Calculated properties

Crystal, Space group, Theory, Result
LuGaO3, No. 185, PBE0, "electronic permittivity 3.72; lowest optical vibration at Γ 77 cm⁻¹; highest vibration at Γ, with the longitudinal shift 728 cm⁻¹"
chalcopyrite CuBS2, -, DFT-HSE06, "electronic permittivity 6.82; lowest optical vibration at Γ 98 cm⁻¹; highest vibration at Γ, with the longitudinal shift 721 cm⁻¹"
Sc2V3O8, No. 5, "HSE06, on the structure from r²SCAN", electronic permittivity 5.27
TiSn2O4, No. 135, r²SCANh, "electronic permittivity 6.04; lowest optical vibration at Γ 49 cm⁻¹; highest vibration at Γ, with the longitudinal shift 670 cm⁻¹"
MgBe2As2, No. 164, r²SCANh, "electronic permittivity 9.09; lowest optical vibration at Γ 105 cm⁻¹; highest vibration at Γ, with the longitudinal shift 509 cm⁻¹"
Li5Fe5Cr2O12, No. 5, "HSE06, on the structure from r²SCAN+U", electronic permittivity 5.13
CaSc2O4, Pnma, DFT-r2SCAN, "electronic permittivity 4.21; lowest optical vibration at Γ 106 cm⁻¹; highest vibration at Γ, with the longitudinal shift 717 cm⁻¹"
HfSnO4, No. 13, DFT-r2SCAN, "electronic permittivity 4.23; lowest optical vibration at Γ 117 cm⁻¹; highest vibration at Γ, with the longitudinal shift 761 cm⁻¹; mean frequency of the polar vibrations 259 cm⁻¹; least principal static permittivity 14.8"